First-principles data

At the hybrid DFT (HSE06) level, La4PdO7 (C2/m) (-0.5% uniaxial strain along [001]) shows a computed E_g (direct) of 2.580 eV, an E(ε) − E(0) of 0.176 meV per atom and a uniaxial stress σ (positive in tension) of -0.593 GPa. According to BEEF-vdW, IrMn (#123) (applied [110]–[001] shear of +2.4%) has an average DOS within approximately ±0.4 eV of the Fermi level of 1.098 states/eV per atom, a maximum site-projected spin moment of 2.581 μB, an E(ε) − E(0) of 4.453 meV per atom and a stress in shear of 4.410 GPa. At the DFT (r2SCAN) level, AlGaTeSSe (#7) (applied [100]–[010] shear of +3.38%) shows a computed E_gap of 2.18 eV. According to optB88-vdW, zinc-blende GaSb (-2.4% (001) biaxial strain) has a mean atomic volume of 29.0 Å3/atom. According to DFT-PBEsol, MnS (#194) (remark: not the ground state) has an average DOS within approximately ±0.2 eV of the Fermi level of 0.608 states/eV per atom, an average Fermi velocity of 3.403 10⁵ m/s, a spin polarization P close to the Fermi level of -17.13 %, a Hill-averaged shear modulus G_H of 88.90 GPa, a Hill Young's modulus E_H of 223.1 GPa and an elastic stiffness c11 of 239.3 GPa. According to PBEsol+SOC, C4H10Br2CuN10 (#2) has a net magnetization of 0.04 μB/atom. At the DFT-PBEsol level, FeCo7 (Fm-3m) (-1% biaxial strain in the (001) plane) shows a crystallographic density D_x of 9.349 g/cc, a mean nearest-neighbour (NN) spacing of 2.432 angstrom, a shortest bond length from Fe to its first coordination sphere of 2.432 angstrom, a longest Fe bond length in the first coordination shell of 2.459 angstrom and a lattice strain Δd/d_0 of the (001) planes of 1.170 %. At the DFT (r2SCAN) level, MnPt7 (I4/mmm) (on the lattice of TiPt7) shows a mean nearest-neighbour (NN) spacing of 2.754 angstrom and a mean bond length between the Mn site and its 12 nearest neighbours of 2.759 angstrom. According to PBEsol+SOC, CaScPd2As2 (#164) has an average DOS within approximately ±0.2 eV of the Fermi level of 0.347 states/eV per atom. At the HSE12s level, FePt3Cd2 (P4/mmm) shows an average DOS within approximately ±0.2 eV of the Fermi level of 0.195 states/eV per atom, a spin polarization P close to the Fermi level of -4.22 % and a maximum site-projected spin moment of 3.899 μB. According to DFT (r2SCAN), CdZn2BiSb (#164) (-1.5% biaxial strain in (0001), no Poisson relaxation) has a mean nearest-neighbour (NN) spacing of 2.788 angstrom, a shortest bond length from Cd to its first coordination sphere of 3.051 angstrom and a longest Cd bond length in the first coordination shell of 3.104 angstrom. According to hybrid DFT (HSE06), LaPt (#194) has a computed E_gap of 0.00 eV. Experimentally, LaPt (Cmcm) has a band gap of 0 eV (a metal, no gap).